Calculated properties

Formula & Case & Method & Remark & ¹¹⁵In nuclear quadrupole coupling constant [MHz] & η$_{Q}$ \\
\hline
bixbyite In$_{2}$O$_{3}$ & vanadium-for-indium substitution, charge 0, spin 1, on the In site with 6 O at a mean 2.19 Å, about C2 symmetry, nucleus: In with 6 O at 2.14 to 2.23 Å, 3.33 Å from the atom with the most spin, mean of 2 alike & DFT-HSE06 & the sign means little, as η is near 1 & 96.0 & 0.93 \\